Simulation summary

compound & symmetry & functional & magnetic moment [μB/atom] \\
\hline
NaCaNi$_2$F$_7$ & Imma & PBE+U & 0.0 \\